First-principles data

With SCAN, we obtain for zinc-blende SiGe (+1.2% biaxial strain parallel to (110)) a strain energy of 3.710 meV/atom and an average in-plane stress (tensile positive) of 2.324 GPa.
With SevenNet-l3i5 (machine-learned potential), we obtain for AlGa₂P₃ in I4̄m2, #119 (+3% biaxial strain parallel to (001)) a strain energy of 12.18 meV/atom and an average in-plane stress (tensile positive) of 3.083 GPa.
Calculations on In₂Ga₃P₄As in Imm2, #44 (-1.6% biaxial strain parallel to (010)) with GFN1-xTB (tight binding) yield a strain energy of 4.995 meV/atom and an average in-plane stress (tensile positive) of -2.127 GPa.
Calculations on HfZr₂TiO₈ in C222, #21 (-0.8% [001] uniaxial strain) with PET-OMat-S (machine-learned potential) yield a strain energy of 0.320 meV/atom and a longitudinal stress in uniaxial tension (+) or compression (−) of -0.960 GPa.
With MACE-MPA-0 (machine-learned potential), we obtain for antiperovskite Fe₃RhN in Pm3̄m, #221 (-0.5% biaxial strain parallel to (001)) a strain energy of 0.452 meV/atom and an average in-plane stress (tensile positive) of -1.267 GPa.
Calculations on CSi5N8 in I-4 (-1.5% uniaxial strain along [001]) with PET-OMat-S (machine-learned potential) yield a strain energy of 2.101 meV/atom and a longitudinal stress in uniaxial tension (+) or compression (−) of -4.895 GPa.
With PET-MAD-S 1.6 (machine-learned potential), we obtain for delafossite PtCoO₂ (-1.5% biaxial strain parallel to (0001)) a strain energy of 7.598 meV/atom and an average in-plane stress (tensile positive) of -7.886 GPa.
Calculations on MnFe3 in R-3m (-1% biaxial strain in the (11-20) plane) with PET-OMat-S (machine-learned potential) yield a strain energy of 2.300 meV/atom and an average in-plane stress (tensile positive) of -3.453 GPa.
With PET-OMAD-S (machine-learned potential), we obtain for tetratantalum hafnium pentacarbide in R3̄m, #166 (-0.5% biaxial strain parallel to (0001)) a strain energy of 0.794 meV/atom and an average in-plane stress (tensile positive) of -2.318 GPa.
Calculations on BST 50/50 in Fm3̄m, #225 (biaxially strained by +1.5% in the (001) plane, cell otherwise fixed) with DFT (PBEsol) yield a strain energy of 6.681 meV/atom and an average in-plane stress (tensile positive) of 6.017 GPa.
With PET-OMat-S (machine-learned potential), we obtain for TaWAs₂ in Pmm2, #25 (-3.6% biaxial strain parallel to (100)) a strain energy of 47.13 meV/atom and an average in-plane stress (tensile positive) of -12.08 GPa.
Calculations on lead zirconate titanate 50/50 in P4mm, #99 (-3% [001] uniaxial strain) with DFT (PBE) yield a strain energy of 1.701 meV/atom and a longitudinal stress in uniaxial tension (+) or compression (−) of -1.261 GPa.